DFT results

tetragonal RbAgC$_2$ (rubidium silver carbide) in P4/mmm, As substituting for C (As$_\text{C}$), 1/16 substitution
functional: DFT-HSE06
calculated maximum bandgap in the neighbourhood of the Fermi energy: 1.762 eV
calculated highest occupied to lowest unoccupied eigenvalue gap: 0.974 eV
total spin moment per cell: 1 Bohr magnetons
highest spin moment of any atom: 0.390 Bohr magnetons

chalcopyrite cadmium silicon diphosphide, Sb substituting for Si (Sb$_\text{Si}$), 1/8 substitution
functional: vdW-DF3-opt2
calculated maximum bandgap in the neighbourhood of the Fermi energy: 0.969 eV
calculated highest occupied to lowest unoccupied eigenvalue gap: 0.000 eV
observed: undoped CdSiP2 (I-42d): band gap 2.1 eV (single crystal)

rhombohedral RbTlC$_2$O$_6$ in R$\bar{3}$, neutral interstitial H atom (H$_\text{i}$), 30-atom supercell
functional: DFT-HSE06
calculated maximum bandgap in the neighbourhood of the Fermi energy: 1.745 eV
calculated highest occupied to lowest unoccupied eigenvalue gap: 1.033 eV
total spin moment per cell: 1 Bohr magnetons
highest spin moment of any atom: 0.278 Bohr magnetons

willemite-II trisilicon tetranitride, C substituting for N (C$_\text{N}$), 1/16 substitution
functional: DFT-HSE06
remark: doubtful
calculated maximum bandgap in the neighbourhood of the Fermi energy: 2.646 eV
observed: undoped Si3N4 (amorphous): band gap 5.0 eV (stoichiometric)

monoclinic RbSO2H in C2/m, No. 12
functional: DD-PBE0
calculated maximum bandgap in the neighbourhood of the Fermi energy: 6.702 eV
calculated highest occupied to lowest unoccupied eigenvalue gap: 6.702 eV

tetragonal In$_3$GaAl$_4$N$_8$ (indium gallium aluminum nitride) in P$\bar{4}$, neutral Ga-on-In antisite (Ga$_\text{In}$) (site 2 of 2), 32-atom supercell
functional: DSH
calculated maximum bandgap in the neighbourhood of the Fermi energy: 3.438 eV
calculated highest occupied to lowest unoccupied eigenvalue gap: 3.438 eV

alpha-copper indium selenide, As substituting for In (As$_\text{In}$), x_As = 25%
functional: DFT-HSE06
calculated maximum bandgap in the neighbourhood of the Fermi energy: 0.776 eV
calculated highest occupied to lowest unoccupied eigenvalue gap: 0.776 eV
observed: undoped CuInSe2 (tetragonal, I-42d): band gap 1.01 eV (direct)

tetragonal YScIn$_2$N$_4$ (yttrium scandium indium nitride) in P4mm, Sn substituting for In (Sn$_\text{In}$) (site 1 of 2), 1/8 substitution
functional: DFT-HSE06
calculated maximum bandgap in the neighbourhood of the Fermi energy: 1.510 eV
calculated highest occupied to lowest unoccupied eigenvalue gap: 0.000 eV

Rh2O3(II)-type aluminum(III) oxide, Ge substituting for O (Ge$_\text{O}$) (site 1 of 2), 1/24 substitution
functional: DFT (LDA)
calculated maximum bandgap in the neighbourhood of the Fermi energy: 1.450 eV
calculated highest occupied to lowest unoccupied eigenvalue gap: 0.636 eV
observed: undoped Al2O3 (α (corundum), R-3c): band gap 9.0 eV (approximate value)

Hf4S3Se5 in Pm
functional: r²SCAN+D3(BJ)
calculated maximum bandgap in the neighbourhood of the Fermi energy: 0.871 eV
calculated highest occupied to lowest unoccupied eigenvalue gap: 0.871 eV

zinc-blende beryllium monosulfide, Bi substituting for Be (Bi$_\text{Be}$), x_Bi = 12.5%
functional: DD-r²SCANH
calculated maximum bandgap in the neighbourhood of the Fermi energy: 1.109 eV
calculated highest occupied to lowest unoccupied eigenvalue gap: 0.000 eV
observed: undoped BeS (F-43m): band gap 5.5 eV

B3 zinc monoxide
functional: DD-PBE0
calculated maximum bandgap in the neighbourhood of the Fermi energy: 2.774 eV
calculated highest occupied to lowest unoccupied eigenvalue gap: 2.774 eV
observed: band gap 3.27 eV (zinc blende)

InGa4As2Sb3 in Cm
functional: r²SCAN0
calculated maximum bandgap in the neighbourhood of the Fermi energy: 1.348 eV
calculated highest occupied to lowest unoccupied eigenvalue gap: 1.348 eV

monoclinic Cd$_3$Zn$_5$S$_5$Se$_3$ in Pm, Hg substituting for Zn (Hg$_\text{Zn}$) (site 3 of 5), 1/10 substitution
functional: r²SCAN+D3(BJ)-ATM
calculated maximum bandgap in the neighbourhood of the Fermi energy: 1.446 eV
calculated highest occupied to lowest unoccupied eigenvalue gap: 1.446 eV

monoclinic CsHF in C2/m
functional: DFT-HSE06
calculated maximum bandgap in the neighbourhood of the Fermi energy: 7.339 eV
calculated highest occupied to lowest unoccupied eigenvalue gap: 7.339 eV

Mg2Zr3O8 in C2/m
functional: DFT-HSE06
calculated maximum bandgap in the neighbourhood of the Fermi energy: 5.465 eV
calculated highest occupied to lowest unoccupied eigenvalue gap: 5.465 eV

Sr3GeO5 in P-43m, neutral O interstitial, 36-atom cell
functional: DFT-HSE06
calculated maximum bandgap in the neighbourhood of the Fermi energy: 4.010 eV
calculated highest occupied to lowest unoccupied eigenvalue gap: 4.010 eV

Li7TaO6 in R3, Cu substituting for Li (site 1 of 3), 1 in 28
functional: SOGGA11-X
calculated maximum bandgap in the neighbourhood of the Fermi energy: 6.525 eV
calculated highest occupied to lowest unoccupied eigenvalue gap: 6.525 eV

monoclinic KFeTi$_2$O$_6$ (potassium iron titanium oxide) in C2/c, N substituting for O (N$_\text{O}$) (site 3 of 3), 1/24 substitution
functional: r²SCAN+rVV10
remark: not the ground state
calculated maximum bandgap in the neighbourhood of the Fermi energy: 0.895 eV
calculated highest occupied to lowest unoccupied eigenvalue gap: 0.895 eV

triclinic In$_5$Al$_2$As$_7$ (indium aluminum arsenide) in P1, Cd substituting for Al (Cd$_\text{Al}$) (site 2 of 2), 1/4 substitution
functional: DFT-HSE06
calculated maximum bandgap in the neighbourhood of the Fermi energy: 0.769 eV
calculated highest occupied to lowest unoccupied eigenvalue gap: 0.000 eV

hexagonal BeLa$_3$AlS$_7$ (beryllium lanthanum aluminum sulfide) in P6$_3$, P substituting for S (P$_\text{S}$) (site 1 of 3), 1/28 substitution
functional: r²SCAN+rVV10
calculated maximum bandgap in the neighbourhood of the Fermi energy: 1.971 eV
calculated highest occupied to lowest unoccupied eigenvalue gap: 0.000 eV

K3InP2 in C2/c, S substituting for P, 1 in 8
functional: DFT-PBEsol
calculated maximum bandgap in the neighbourhood of the Fermi energy: 0.692 eV
calculated highest occupied to lowest unoccupied eigenvalue gap: 0.000 eV

orthorhombic Cd$_3$S$_2$Se in Immm
functional: DFT-HSE06
calculated maximum bandgap in the neighbourhood of the Fermi energy: 0.705 eV
calculated highest occupied to lowest unoccupied eigenvalue gap: 0.705 eV

orthorhombic SrO$_2$ (strontium dioxide) in Cmcm
functional: vdW-DF
calculated maximum bandgap in the neighbourhood of the Fermi energy: 2.679 eV
calculated highest occupied to lowest unoccupied eigenvalue gap: 2.679 eV

monoclinic Zn$_3$PBrI$_2$ in Pm, Cd substituting for Zn (Cd$_\text{Zn}$) (site 3 of 3), 1/12 substitution
functional: RS-DDH
calculated maximum bandgap in the neighbourhood of the Fermi energy: 2.870 eV
calculated highest occupied to lowest unoccupied eigenvalue gap: 2.870 eV

rhombohedral bismuth iron oxide, vanadium substituting for Bi, 1/8 substitution
functional: DD-RSH-CAM
remark: doubtful
calculated maximum bandgap in the neighbourhood of the Fermi energy: 3.731 eV

monoclinic Cd$_6$SSe$_3$Te$_2$ in Cm
functional: DFT-HSE06
calculated maximum bandgap in the neighbourhood of the Fermi energy: 1.400 eV
calculated highest occupied to lowest unoccupied eigenvalue gap: 1.400 eV

orthorhombic Mg$_2$TiSiN$_4$ in Pmn2$_1$
functional: DFT-r2SCAN
calculated maximum bandgap in the neighbourhood of the Fermi energy: 3.103 eV
calculated highest occupied to lowest unoccupied eigenvalue gap: 3.103 eV

cubic Fr$_2$LaAgBr$_6$ (francium lanthanum silver bromide) in Fm$\bar{3}$m, Se substituting for Br (Se$_\text{Br}$), 1/18 substitution
functional: DFT-HSE06
calculated maximum bandgap in the neighbourhood of the Fermi energy: 3.234 eV
calculated highest occupied to lowest unoccupied eigenvalue gap: 0.660 eV
total spin moment per cell: 1 Bohr magnetons
highest spin moment of any atom: 0.325 Bohr magnetons

monoclinic ScIn$_3$Al$_4$N$_8$ (scandium indium aluminum nitride) in C2, neutral In vacancy (V$_\text{In}$) (site 1 of 2), 32-atom supercell
functional: DFT-HSE06
remark: doubtful: the cell, or its vacuum, may be too small for this result
calculated maximum bandgap in the neighbourhood of the Fermi energy: 1.749 eV
calculated highest occupied to lowest unoccupied eigenvalue gap: 1.749 eV
total spin moment per cell: 1 Bohr magnetons
highest spin moment of any atom: 0.666 Bohr magnetons

thortveitite-type scandium pyrosilicate
functional: GW (G0W0@r²SCAN)
calculated maximum bandgap in the neighbourhood of the Fermi energy: 7.502 eV
calculated highest occupied to lowest unoccupied eigenvalue gap: 7.502 eV

InGa5P3As3 in Pmm2
functional: DD-r²SCANH
calculated maximum bandgap in the neighbourhood of the Fermi energy: 1.796 eV
calculated highest occupied to lowest unoccupied eigenvalue gap: 1.796 eV